First-principles data

- silanol-terminated SiO₂ (α-cristobalite, (101) face) with 4.9 single ≡Si–OH sites per nm², C atom (in C3H7Cl2Si; bonded to 3 H and C) of the adsorbed product of the step O-H* + Si(nPr)Cl3 → O-Si(nPr)Cl2* + HCl, coverage 0.61 × 10¹⁴ cm⁻²: r2SCAN ΔSCF on r2SCAN+rVV10 geometries (remark: not checked against measurements; the product may have lower forms) core-level C 1s binding-energy shift (relative to C bonded to 3 H and C in gaseous Si(nPr)Cl3) -0.64 eV, initial-state part of the C 1s shift (relative to C bonded to 3 H and C in gaseous Si(nPr)Cl3) 0.04 eV, final-state (screening) part of the C 1s shift (relative to C bonded to 3 H and C in gaseous Si(nPr)Cl3) -0.68 eV